HISS gives a Si dangling bond (backed by three Si, a centre of the Pb family) with added S near the interface of Si4O5N2 on Si(001) (0.9 Å into the Si from interface 1) (remark: one site in one model; a metastable level in HSE06; a lower structure may be missing; the passivant also bonds to other atoms; a nearby site is lower; a lower state of another sort isn't counted; the same calculation in HSE06 missed its lab check) an E(0/-1) − E<sub>V</sub>, with E<sub>V</sub> of Si of 0.51 eV.
r2SCAN ΔSCF on r2SCAN+rVV10 geometries gives a C atom (in CH3; bonded to 3 H, and to 3 W of the surface; one of 2 alike) of reacted AlMe3 (split into CH3Al (on W) and 2 × CH3 (on W)) on pristine tungsten (110) substrate (adsorption density 0.88 nm⁻²) (remark: its lab check passed, but had no case like this; other products may be lower) a C 1s core-electron binding energy (CEBE) from E<sub>F</sub> on a scale anchored to one measured line of 284.35 eV.
RPBE on rescaled r2SCAN geometries predicts that Cl trapped at a vacancy in Rh (space group Fm-3m) (Cl next to 12 Rh, including the vacancy's formation, Cl taken from Cl2 gas) (remark: not checked against measurements) has a solution energy without ZPE correction of 3.04 eV and a ΔE<sub>sol</sub> (with r2SCAN ZPE correction) of 3.05 eV.
r²SCAN gives a Ga atom (bonded to 4 O; 3.92 Å from the defect) at an O vacancy (charge +2; the missing O was bonded to 4 Zn; nearest metals Zn at 2.1 Å, Zn at 2.4 Å, Zn at 2.5 Å, Zn at 2.9 Å and Ga at 3.0 Å) in amorphous Ga-Zn oxide (Ga:Zn = 1:2) (remark: not checked against measurements; a learned potential made the glass; includes a lasting rearrangement of the glass; without the cell's charged background, about 0.2 eV higher per unit of positive charge; with the core hole its sign may differ) a Ga 1s BE shift (initial state only) vs. mean Ga BE of the defect-free film of -0.14 eV and a defect-induced initial-state shift in the Ga 1s binding energy of the same atom of 0.23 eV.
HSE06-D3(BJ)//r2SCAN+rVV10 with a CCSD(T) cluster correction predicts that the etch step (*O)2SiF2 + HF(g) + MeOH(g) → (*O)SiF3 + *OH + CH3OH(g) (HF breaking the Si-O back bond, with MeOH as the proton's relay; once the site has reacted with 1 HF) on amorphous SiO<sub>2</sub> surface with a coverage of 4.1 OH/nm² (Si site with initial bond lengths Si-F 1.57, 1.58 Å and Si-O 1.60, 1.61 Å, breaking the 1.61 Å bond, 1.45 nm² cell) (remark: not checked against measurements; one patch of a glass that a learned potential made; one site of one small amorphous model; the surface is metastable, as it has a lower form) has a coadsorption energy E<sub>coads</sub> of both reactant molecules (negative = bound) of -1.46 eV, a reaction energy from separated reactants to separated products of -0.56 eV, a ΔE<sub>rxn</sub> from isolated reactants to adsorbed products (before desorption) of -1.16 eV and an energy required to desorb the volatile reaction product of 0.60 eV.
transition-state theory on optB88-vdW//r2SCAN+rVV10 gives the reaction RuCp2 → C10H9Ru* + H* (by C-H scission; RuCp2 = bis(cyclopentadienyl)ruthenium) at a full inhibitor layer of pyridine (bound by pyridine → pyridine*; 2.5 per nm²), less one molecule per cell, on clean (0001) surface of ruthenium (1.57 nm² surface unit cell, gas-phase pressure of 10 Pa) (remark: not checked against measurements; assumes that the H is carried off; from a constrained structure, not a true saddle; with estimated vibrations) a log10 of the site-normalized net reaction rate in s⁻¹ at 150 °C, with competing channels neglected of 4.2, a log10 of the site-normalized net reaction rate in s⁻¹ at 250 °C, with competing channels neglected of 4.2 and a log10 of the site-normalized net reaction rate in s⁻¹ at 350 °C, with competing channels neglected of 4.1.
transition-state theory on rev-vdW-DF2//r2SCAN+rVV10 (no better than guessing on published processes) predicts that the initial uptake of Mo(CO)6 after the inhibitor trimethoxy(phenyl)silane (100 Pa; a layer with a one-molecule gap in each cell wherever it stays) on bare Mo(110) against amorphous Si<sub>3</sub>N<sub>4</sub> having 4.3 NH<sub>2</sub> and 4.3 NH sites per nm² (P<sub>prec</sub> = 10 Pa) (remark: this method missed its lab check on sticking probabilities; first steps on ideal surfaces, not a film's selectivity; one patch of a glass that a learned potential made; the slab has a lower form; this approach missed its lab check on selectivity; uptake on Mo(110) may be too high) has a decadic logarithm of the uptake rate ratio r(Mo(110))/r(Si<sub>3</sub>N<sub>4</sub>) at 150 °C of 13.2, a decadic logarithm of the uptake rate ratio r(Mo(110))/r(Si<sub>3</sub>N<sub>4</sub>) at 250 °C of 11.5 and a decadic logarithm of the uptake rate ratio r(Mo(110))/r(Si<sub>3</sub>N<sub>4</sub>) at 350 °C of 10.3.
r2SCAN+rVV10 gives monolayer H-MoTe2 on a polar monolayer of α-In2Se3 (2×2 on √3×√3 cells, rotated by 30°, the polar layer strained to fit, the polar layer's dipole towards H-MoTe2, which lies on its fourfold side) (remark: not checked against measurements) a valence band offset (H-MoTe2's edge minus the polar layer's) of 0.332 eV, a valence band edge of H-MoTe2 relative to the vacuum below the polar layer of -6.448 eV, a conduction band offset (H-MoTe2's edge minus the polar layer's) of 0.266 eV and a conduction band edge of H-MoTe2 relative to the vacuum below the polar layer of -5.262 eV.